Calculated properties

## amorphous InGaZnO4 of low density (4.75 g/cm³), Ga atom (bonded to 4 O; 3.91 Å from the defect) at an O vacancy holding one H (charge +1; as H on metal; the missing O was bonded to 3 In; nearest metals In at 2.2 Å, In at 2.2 Å, In at 3.0 Å, Zn at 3.2 Å and In at 3.7 Å)
DFT-r2SCAN results
remark: not checked against measurements; a learned potential made the glass; without the cell's charged background, about 0.2 eV higher per unit of positive charge; with the core hole its sign may differ
initial-state ΔBE(Ga 1s) vs. the Ga mean in the defect-free film: 0.36 eV
ΔEB(Ga 1s, initial state) with respect to the same site in the defect-free cell: 0.00 eV